Calculated properties

[r2SCAN meta-GGA] Li2RaS4Si in I-42m (remark: without LO-TO splitting): ω_max(Γ) = 507 1/cm
[DFT (PBEsol)] Al2HfZn in I4/mmm (remark: without LO-TO splitting): ω_max(Γ) = 291 1/cm
[DFT-LDA] TeV3 in Pm-3n (remark: without LO-TO splitting): ω_max(Γ) = 294 1/cm
[DFT-LDA] TiTe3 in Cmcm (remark: without LO-TO splitting): ω_max(Γ) = 258 1/cm
[DFT (PBEsol)] HfTiSn2C4 in P3m1, -2% biaxial strain in the (11-20) plane (remark: without LO-TO splitting): ω_max(Γ) = 748 1/cm
[r²SCAN+D3(BJ)] HfSnSe2Te2 in C2/m, +2% biaxial strain in the (100) plane, other dimensions held (remark: doubtful: it relaxed to a cell whose proportions differ from the given one's by over 8%; without LO-TO splitting): ω_max(Γ) = 195 1/cm
[r2SCAN meta-GGA] AgHg2ScSe4 in I-42m, using the AgHg2AlSe4 cell parameters (remark: without LO-TO splitting): ω_max(Γ) = 290 1/cm
[DFT (PBEsol)] C2GeNb4Si in P-6m2 (remark: without LO-TO splitting): ω_max(Γ) = 626 1/cm
[PET-OMat-S (machine-learned potential)] Pb2Si5C in Cmm2 (remark: without LO-TO splitting): ω_max(Γ) = 673 1/cm
[DFT (PBEsol)] alpha-GeTe in R3m, +3.6% shear strain between [11-20] and [1-100] (remark: without LO-TO splitting): ω_max(Γ) = 125 1/cm; vs expt.: unstrained GeTe (rhombohedral, R3m): highest zone-centre phonon = 122 cm⁻¹ (A1 mode, Raman)
[r2SCAN meta-GGA] Cs2H4Mg in I4/mmm, +0.8% strain applied along the [100] axis (remark: without LO-TO splitting): ω_max(Γ) = 1053 1/cm
[DFT (PBEsol)] InMgZn in F-43m, using the MgAuIn cell parameters (remark: without LO-TO splitting): ω_max(Γ) = 193 1/cm
[DFT (PBEsol)] Ag2CuPt3 in P-3m1 (remark: without LO-TO splitting): ω_max(Γ) = 246 1/cm
[DFT (PBEsol)] AlAs4In4P in Imm2 (remark: without LO-TO splitting): ω_max(Γ) = 345 1/cm
[SevenNet-0+D3(BJ) (machine-learned potential)] As6In7P in R3m (remark: without LO-TO splitting): ω_max(Γ) = 314 1/cm
[DFT (PBEsol)] AuBa2CuP2 in P-6m2 (remark: without LO-TO splitting): ω_max(Γ) = 249 1/cm
[DFT (PBEsol)] Br6Cs2Pb in Fm-3m (remark: without LO-TO splitting): ω_max(Γ) = 167 1/cm
[DFT (PBEsol)] CdNi4Yb in F-43m, (111) in-plane biaxial strain of -1% (remark: without LO-TO splitting): ω_max(Γ) = 324 1/cm
[DFT (PBEsol)] AlAsIn4P4 in R3m (remark: without LO-TO splitting): ω_max(Γ) = 428 1/cm
[DFT (PBEsol)] MgGeN2O8 in C2/m (remark: without LO-TO splitting): ω_max(Γ) = 1348 1/cm
[HSE06 hybrid DFT] Ba2IrO4 in I4/mmm, (110) in-plane biaxial strain of -0.5% (remark: without LO-TO splitting): ω_max(Γ) = 590 1/cm
[Stillinger-Weber (force field)] Cd3Hg2Se7Zn2 in R3m (remark: without LO-TO splitting): ω_max(Γ) = 315 1/cm
[EAM (force field)] AlCo3 in Fm-3m (remark: without LO-TO splitting): ω_max(Γ) = 376 1/cm
[PET-OMAD-S (machine-learned potential)] CrFeV4 in P4/mmm, (001) in-plane biaxial strain of +2% (remark: without LO-TO splitting): ω_max(Γ) = 312 1/cm
[HSE06 hybrid DFT] B2 NiAl in Pm-3m, +4.5% shear strain between [110] and [001] (remark: without LO-TO splitting): ω_max(Γ) = 323 1/cm
[HSE06 hybrid DFT] Cu2LaZn2 in I4/mmm, (110) in-plane biaxial strain of +3%, no out-of-plane cell relaxation (remark: without LO-TO splitting): ω_max(Γ) = 149 1/cm
[DFT (PBEsol)] CaHgCl2 in R-3m, +1.12% shear strain between [0001] and [11-20] (remark: without LO-TO splitting): ω_max(Γ) = 268 1/cm
[PET-OMat-S (machine-learned potential)] CFe2Ga2Y in P4/mmm (remark: without LO-TO splitting): ω_max(Γ) = 524 1/cm
[DFT (PBEsol)] HfSi2V2Zr in I4mm (remark: without LO-TO splitting): ω_max(Γ) = 381 1/cm
[PET-MAD-S 1.6 (machine-learned potential)] AlGaO2 in R-3m (remark: without LO-TO splitting): ω_max(Γ) = 778 1/cm
[PET-OMat-S (machine-learned potential)] Al3As3InSb in P3m1, (10-10) in-plane biaxial strain of +3%, no out-of-plane cell relaxation (remark: without LO-TO splitting): ω_max(Γ) = 327 1/cm
[SevenNet-0 (machine-learned potential)] Fe2InSc in Fm-3m (remark: without LO-TO splitting): ω_max(Γ) = 171 1/cm